Simulation summary

Cl substituting for S paired with a H interstitial defect (Cl_S–H_i) in zinc-blende ZnS (charge 0, C2v symmetry, local vibrational mode: the 2nd highest of 4, a bend or wag of H across its bonds to Zn and Zn) was studied in PBEsol at r2SCAN's lattice, where its ω_harm (64-site cell, 1 k-point) equals 823 cm^-1.
The band of the umbrella of CH3 bonded to O (2 modes per cell) at the reacting site after the step O-H* + O-Hf(OMe)3* → (O)2Hf(OMe)2* + MeOH (earlier: Hf(OMe)4 monomer binds at O-H and loses OMe as MeOH) on amorphous SiO2 surface model (OH coverage = 4.1 nm⁻²) (supercell cross-section 1.5 nm²) was studied in rev-vdW-DF2 (remark: such values missed their lab check in r2SCAN+rVV10; one small patch, and a learned potential made the glass; the product may have lower forms), where its intensity-weighted average harmonic wavenumber equals 1426 cm^-1.
Within HSE06 at r2SCAN's lattice, Si substituting for Hf paired with Si substituting for Hf (Si_Hf–Si_Hf) in HfO2 [#29] (charge -2, C1 symmetry, local vibrational mode: the highest of 7) (remark: its lab check passed, but had no case like this) is found to have a harmonic wavenumber ν̃ of 964 cm^-1.
The band of the scissor of CH2 bonded to C and O (3 modes per cell) at the reacting site after the step O-H* + Si(OEt)4 → O-Si(OEt)3* + EtOH on amorphous InGaZnO4 surface model (OH coverage = 6.9 nm⁻²) (supercell cross-section 1.2 nm²) was studied in r2SCAN+rVV10 (remark: such values missed their lab check in r2SCAN+rVV10; one small patch, and a learned potential made the glass; the product may have lower forms), where its intensity-weighted average harmonic wavenumber equals 1505 cm^-1 and its harmonic wavenumber with deuterium substituted for hydrogen equals 1118 cm^-1.
The band of the Ge-Si stretch of Si bonded to three C and Ge (mixed with the motion of the slab's own bonds; one mode per cell) at the reacting site after the step SiMe3(NMe2) → SiMe3* + NMe2* on clean p(2×2)-reconstructed Ge(100) surface with asymmetric dimers (supercell cross-section 1.3 nm²) was studied in r2SCAN+rVV10 (remark: the product may have lower forms), where its band position (harmonic approximation) equals 345 cm^-1 and its harmonic wavenumber with deuterium substituted for hydrogen equals 325 cm^-1.
Within r2SCAN+rVV10, the band of the skeletal bend at N bonded to two C and two Mo (mixed with the antisymmetric Mo-N stretch of N bonded to two C and two Mo; the lower in wavenumber of 2 such; one mode per cell) at the reacting site after the step SiMe3(NMe2) → SiMe3* + NMe2* on Mo(110) covered by half a monolayer of O in 3-fold hollow sites with (2×1) periodicity (supercell cross-section 1.1 nm²) (remark: such values missed their lab check in r2SCAN+rVV10; the product may have lower forms) is found to have a band position (harmonic approximation) of 461 cm^-1 and a harmonic wavenumber with deuterium substituted for hydrogen of 413 cm^-1.
Within r2SCAN+rVV10, the band of the bend of NH bonded to two Si (one mode per cell) at the reacting site after the step N-HfCl3* + N2H4 → N-HfCl2(NHNH2)* + HCl (earlier: HfCl4 binds at N-H and loses Cl as HCl) on β-Si3N4(0001) with 6.0 NH2 and 6.0 NH per nm² (1.5 nm² cell) (remark: such values missed their lab check in r2SCAN+rVV10; the product may have lower forms) is found to have a band position (harmonic approximation) of 1176 cm^-1 and a harmonic wavenumber with deuterium substituted for hydrogen of 997 cm^-1.
C substituting for As paired with C substituting for As (C_As–C_As) in cubic BAs (charge 0, Cs symmetry, local vibrational mode: the 3rd highest of 12 found about its light atoms) was studied in RPBE at r2SCAN's lattice (remark: the structure may be metastable in r2SCAN; further local modes may be missing), where its ω_harm (64-site cell, 1 k-point) equals 904 cm^-1.
Within DFT-PBEsol, the band of the C-C stretch of CH bonded to two C and Ru (mixed with the bend of CH bonded to two C and Ru; the higher in wavenumber of 2 such; 2 modes per cell) at the reacting site after the step RuCp2 → Ru(C5H5)* + C5H5* on clean Ta(110) (supercell cross-section 1.2 nm²) (remark: such values missed their lab check in r2SCAN+rVV10; the product may have lower forms) is found to have an intensity-weighted average harmonic wavenumber of 1346 cm^-1.
N substituting for O paired with an In vacancy (N_O–V_In) in c-In2O3 (charge +2, C1 symmetry, further mode above the host's phonon bands: the 4th highest of 4 calculated, largest on an O with 4 In as neighbours) was studied in DFT (r2SCAN) (remark: the defect has a further local mode, which wasn't calculated), where its harmonic wavenumber ν̃ equals 643 cm^-1.
Within r2SCAN+rVV10, the band of the antisymmetric Ti-O stretch of OH bonded to three Ti (mixed with the antisymmetric Ti-O stretch of O bonded to Mo and three Ti; 5 modes per cell) at the reacting site after the step O-H* + MoO2Cl2 → O-MoO2Cl* + HCl on TiN(111), with a full layer of O in the places of the next N, and H on one O in three (0.9 nm² cell) (remark: such values missed their lab check in r2SCAN+rVV10; an idealized termination; the product may have lower forms; less sure, as it couples to atoms that were held) is found to have an intensity-weighted average harmonic wavenumber of 362 cm^-1 and a harmonic wavenumber with deuterium substituted for hydrogen of 351 cm^-1.
N substituting for O paired with Si substituting for La (N_O–Si_La) in A-type La2O3 (charge +3, at a 4-fold site of O, C1 symmetry, local vibrational mode: the 2nd highest of 5) was studied in PBEsol at r2SCAN's lattice (remark: its lab check passed, but had no case like this), where its harmonic wavenumber ν̃ equals 896 cm^-1.
Within rev-vdW-DF2, the band of the up-and-down vibration of H bonded to three Rh (one mode per cell) at the reacting site before the step Et* + H* → C2H6 (earlier: C2H6 dissociates at a bond to H) on clean Rh(111) (supercell cross-section 1.0 nm²) (remark: such values missed their lab check in r2SCAN+rVV10) is found to have a band position (harmonic approximation) of 1129 cm^-1.
The band of the O-H stretch of hydrogen-bonded OH bonded to two Al (one mode per cell) at the reacting site before the step Ru(chd)(CO)3 → Ru(chd)(CO)2* + CO (chd = 1,3-cyclohexadiene) on OH-terminated α-Al2O3(0001) with 15.3 bridging OH nm⁻² (supercell cross-section 1.4 nm²) was studied in rev-vdW-DF2 (remark: such values missed their lab check in r2SCAN+rVV10), where its band position (harmonic approximation) equals 3429 cm^-1.
Within rev-vdW-DF2, the band of the C-H stretch of CH bonded to two C (4 modes per cell) at the reacting site after the step Si-H* + CoCp2 → Si-C5H5* + CoH(C5H5) on Si(100)-(2×1), with one H on each dimer atom (1.2 nm² cell) (remark: the product may have lower forms) is found to have an intensity-weighted average harmonic wavenumber of 3116 cm^-1.
Within DFT-PBEsol, the band of the skeletal bend at CH bonded to two C, Ir and Pt (mixed with the skeletal bend at CH bonded to two C and Pt; the lower in wavenumber of 2 such; one mode per cell) at the reacting site after the step Pt(MeCp)Me3 → C9H15Pt* + H* (Pt(MeCp)Me3 dissociates at a C-H bond of the ring's methyl) on bare Ir(111) (1.0 nm² cell) (remark: such values missed their lab check in r2SCAN+rVV10; the product may have lower forms) is found to have a band position (harmonic approximation) of 455 cm^-1.
Li substituting for Ga paired with Si substituting for Ga (Li_Ga–Si_Ga) in monoclinic Ga2O3 (charge -1, at a 4-fold site of Ga and a 6-fold site of Ga, C1 symmetry, local vibrational mode: the highest of 4, mainly a stretch of O-Si) was studied in PBEsol at r2SCAN's lattice (remark: its lab check passed, but had no case like this), where its harmonic wavenumber ν̃ equals 951 cm^-1.
A N interstitial defect (N_i) in 3C-SiC (3C polytype, charge -1, C1 symmetry, local vibrational mode: the 2nd highest of 2, mostly of atoms other than the defect's N) was studied in PBEsol at r2SCAN's lattice (remark: may lie within the host's longitudinal optical band), where its harmonic wavenumber ν̃ equals 961 cm^-1.
The band of the symmetric Si-C stretch of CH3 bonded to Si (one mode per cell) at the reacting site after the step N-H* + SiMe3(NMe2) → N-SiMe3* + HNMe2 on GaN(10-10), with one NH2 on each top Ga and one H on each top N (1.0 nm² cell) was studied in r2SCAN+rVV10 (remark: the product may have lower forms), where its band position (harmonic approximation) equals 627 cm^-1 and its harmonic wavenumber with deuterium substituted for hydrogen equals 558 cm^-1.
Within PBEsol at r2SCAN's lattice, Be substituting for Al paired with a H interstitial defect (Be_Al–H_i) in zinc-blende AlAs (charge 0, C3v symmetry, local vibrational mode: the highest of 5, mainly a stretch of As-H) is found to have an ω_harm (64-site cell, 1 k-point) of 1952 cm^-1.
The band of the C-C stretch of CH bonded to two C and Ru (the 3rd highest in wavenumber of 5 such; one mode per cell) at the reacting site after the step RuCp2 → Ru(C5H5)* + C5H5* on clean Ru(0001) (supercell cross-section 1.0 nm²) was studied in rev-vdW-DF2 (remark: such values missed their lab check in r2SCAN+rVV10; the product may have lower forms), where its band position (harmonic approximation) equals 1103 cm^-1.
Within DFT (r2SCAN), Al substituting for Y paired with Zr substituting for Y (Al_Y–Zr_Y) in cubic Y2O3 [#206] (charge +1, C1 symmetry, further mode above the host's phonon bands: the only one, largest on an O with 1 Zr and 2 Y as neighbours) (remark: the structure may be metastable in r2SCAN) is found to have a harmonic wavenumber ν̃ of 687 cm^-1.